Calculated properties

According to DFT (r2SCAN), a Zn atom (bonded to 4 O; to 3 O without the defect; 2.37 Å from the defect) at interstitial H (charge -1; as a hydroxyl; nearest metals Zn at 2.2 Å, Zn at 2.3 Å, Zn at 2.4 Å, Zn at 2.4 Å and Zn at 2.5 Å) in amorphous indium zinc oxide with an atomic In:Zn ratio of 1:5 (remark: such values missed their lab check; a learned potential made the glass; metals trap two of the electrons, and in HSE06 such forms are almost never as stable as charge +1; includes a lasting rearrangement of the glass) has a ⁶⁷Zn quadrupole coupling C_Q (eQV_zz/h) of 29.7 MHz and an asymmetry parameter of the nuclear quadrupole interaction of 0.29.
At the HSE06 on r2SCAN geometries level, a Zn atom (bonded to 4 O; 3.88 Å from the defect) at interstitial H (charge -1; as H on metal; nearest metals Zn at 1.6 Å, Zn at 1.8 Å, Ga at 3.2 Å, Ga at 3.4 Å and Zn at 3.5 Å) in amorphous Ga-Zn oxide (Ga:Zn = 1:2) (remark: such values missed their lab check; a learned potential made the glass; usually not the lowest form at this charge; includes a lasting rearrangement of the glass; the sign means little, as η is near 1) shows a ⁶⁷Zn quadrupole coupling C_Q (eQV_zz/h) of 11.8 MHz.